## Ba3Al2S6 (space group #15)
HSE results
high-frequency relative permittivity: 4.35
index of refraction (n): 2.09
birefringence: 0.062
reflectance in the transparent region below the gap: 0.124
αel: 37.0 Å³ per formula unit

## AgAlO2 (space group Pna21), holes
r2SCAN with spin–orbit coupling results
remark: The undoped crystal's own electrons and holes change the coefficient by 10 μV/K or more up to 10¹⁸ per cm³ at 900 K, and the second set's often at heavier doping and lower temperature too. Those values hang on the gap, and on giving electrons and holes the same relaxation time. r2SCAN usually makes a gap too narrow. HSE06 gives these bands a gap of 2.35 eV
S at carrier concentration 1e+18 cm⁻³ and T = 900 K: 404 uV/K
S at carrier concentration 1e+19 cm⁻³ and T = 900 K: 667 uV/K
S at carrier concentration 1e+20 cm⁻³ and T = 900 K: 475 uV/K
S at carrier concentration 1e+21 cm⁻³ and T = 900 K: 279 uV/K